Calculated properties

BEEF-vdW run on Sc-Ni-In compound Sc₃Ni₂In₄ [P6̄], H interstitial (Hᵢ) finished: change in total cell magnetisation on addition of one hydrogen atom = 0.00 Bohr magnetons
r²SCAN run on Sc-Ag compound ScAg₄ [I4/m], H interstitial (Hᵢ) finished: change in total cell magnetisation on addition of one hydrogen atom = 0.00 Bohr magnetons
r²SCAN run on barium zinc silicide Ba₂Zn₃Si [Fmmm], H interstitial (Hᵢ) finished: change in total cell magnetisation on addition of one hydrogen atom = 0.49 Bohr magnetons
r²SCAN run on lanthanum nickel arsenide LaNi₅As₃ [Cmcm], H interstitial (Hᵢ) finished: change in total cell magnetisation on addition of one hydrogen atom = 0.00 Bohr magnetons
r²SCAN run on Mo4N3 [Imm2], interstitial H finished: change in total cell magnetisation on addition of one hydrogen atom = 0.00 Bohr magnetons
revTPSS run on fcc Ca [Fm-3m], interstitial H finished: change in total cell magnetisation on addition of one hydrogen atom = 0.00 Bohr magnetons
revTPSS run on Sr-La-Pt compound Sr₂LaPt [P4/nmm], H interstitial (Hᵢ) finished: change in total cell magnetisation on addition of one hydrogen atom = 0.00 Bohr magnetons